DFT results

formula  symmetry  system  functional  remark  result
β-gallium(III) oxide  C2/m, No. 12  Li-Sn pair (Li_Ga–Sn_Ga), charge +1, spin 1, on the Ga site with 4 O at a mean 1.84 Å and the Ga site with 6 O at a mean 2.00 Å, about Cs symmetry, nucleus: Li with 4 O at 1.83 to 1.93 Å, part of the defect, 1.93 Å from the atom with the most spin  r2SCAN on HSE06 geometries  -  ⁷Li isotropic hyperfine coupling constant -3.18 MHz; anisotropic ⁷Li hyperfine constant b (A∥ = a + 2b) -1.05 MHz; ⁷Li quadrupolar coupling constant CQ 0.22 MHz; Voronoi atomic spin population ρ -0.009 electrons
Ruddlesden-Popper phase Sr5Ti4O13 with 2 Ca substituted for Sr in a cell of 2 formula units  -  lowest arrangement found, stress-free, space group Cc  HSE06 on r2SCAN+rVV10 geometries  not checked against measurements  calculated band gap Eg 3.36 eV
H2O* dissociation to OH* + H* on CH2CHCH2/Mo(321) with 2.7 CH2CHCH2 species/nm²  -  surface cell area 1.11 nm²  optB88-vdW//rev-vdW-DF2  the same calculation in rev-vdW-DF2 missed its lab check on clean surfaces' barriers; the layer rearranges into a higher form than its reference, and a lower one may exist  activation barrier relative to the adsorbed reactant 0.27 eV
ZnF2(101) facet  -  reaction Zn(acac)* + F* → Zn vacancy + ZnF(acac)(g) at a top Zn atom (originally bonded to 5 F), 1.32 nm² surface cell  HSE06-D3(BJ)//r2SCAN+rVV10  not checked against measurements  energy required for desorption of the etch product 3.41 eV
monoclinic HfO2  P21/c  Ba on Hf's site next to W on Hf's site, charge 0  DFT (r2SCAN)  such values missed their lab check  defect-induced change in the 1s binding energy of one oxygen atom 4.2 Å from the center of the defect (initial-state model, relative to the perfect crystal) -0.54 eV
silicon carbodiimide nitride  Aea2, No. 41  Ru replacing Si, for atomic reservoirs at Δμ(Ru) = 0 eV and Δμ(Si) = -2.98 eV, zero being the pure element  r2SCAN with HSE06 band edges  the host itself is unstable; the chemical potentials are unsure; the defect may not keep this charge in a larger cell; an unsure finite-size correction; not checked against measurements  formation energy at the VBM for charge state +3 2.13 eV
CH3CH(CH3)OH(ads) → CH3C(CH3)OH(ads) + H(ads) on MeCp-covered Rh(111) (1.9 MeCp/nm²)  -  surface cell area 1.57 nm²  rev-vdW-DF2  -  TS C···H distance (bond cleavage) 1.57 Å; magnitude of the TS imaginary frequency with the slab atoms held fixed 884 cm-1; net Bader charge of the adsorbate at the transition state -0.04 e; ZPVE correction to the forward barrier height -0.19 eV
one N atom on free-standing monolayer h-BN with a four-atom hole (one N and its three neighbours) whose 6 rim atoms are replaced by O  -  -  r2SCAN+rVV10  r2SCAN+rVV10 missed the one such barrier measured; changing places with one of the sheet's atoms may be far easier  energy at the translocation transition state referenced to the gas-phase atom 0.36 eV; transition-state energy for passing through the sheet, relative to ½ N2 5.14 eV; TS energy for passing through the layer relative to the pristine-layer adatom 0.54 eV